PBEsol predicts that a slab model of the (001) surface of Sr2VO4 (with a thickness of about 13 Å) has a density of states within about 0.2 eV of the Fermi level of 0.357 states/eV per atom, a spin polarisation near the Fermi level of 83.68 % and a largest spin moment on one atom of 0.692 μB.
PBEsol gives a (0001) slab of C40 tantalum disilicide (6.6 Å slab) a density of states within about 0.2 eV of the Fermi level of 0.818 states/eV per atom.
r²SCAN predicts that a slab model of the (110) surface of iron mononitride (roughly 9 Å in thickness, outermost Fe sites occupied by Al) has a density of states within about 0.2 eV of the Fermi level of 0.310 states/eV per atom.
r2SCAN+D4 predicts that a (11-20) slab of SrAlSi (P-6m2, hexagonal) (10.6 Å slab) has a density of states within about 0.2 eV of the Fermi level of 0.398 states/eV per atom.